Calculations on a slab cut parallel to the (100) plane of SrCdGeTe₄ (around 13 Å in thickness, indices relative to the ordered structure's axes) with LDA yield a computed lowest direct band-gap energy E_dir of 0.570 eV.

With PBEsol, we obtain for the (110) face of aluminum antimonide in Cmcm (12.5 Å slab) a γ_surf of 0.5 J/m^2.

With r²SCAN, we obtain for As substituting for Se (next to 2 Cd and 2 Hg) in MgCdHg2Se4 in Pmm2 (1 in 16) a cell parameter a of 4.322 angstrom, a cell length b of 8.659 angstrom, a c of 6.092 angstrom, an average distance from the dopant site to its 4 nearest neighbors of 2.572 angstrom and a lattice volume change on a per-atom basis of -0.206 %.

With PET-OMAD-S (machine-learned potential), we obtain for TaSn₂S₃Se₃ in Cm (remark: doubtful: it includes the strain energy of another functional's geometry) a heat of formation of -0.5 eV per atom.

Calculations on Ta₂AsPO₁₀ in C2 with PBEsol (remark: doubtful) yield a directionally averaged hole effective mass (harmonic mean) of 4.411 m_e.

Calculations on the (0001) face of ordered Si₀.₅Sn₀.₅ in P-6m2 (slab thickness 21.1 Å, H-passivated) with RPBE yield an ionization potential of 4.2 eV.

With PBE, we obtain for the Be-Cu-Zn compound Be₄CuZn in F-43m a cell parameter a of 6.109 angstrom.

Calculations on GeSb₂Se₂Te₂ in R3m with HSE06 (remark: doubtful: the step to a band edge, which was taken from another method's bands, may not hold here) yield a computed energy gap of 0.3 eV.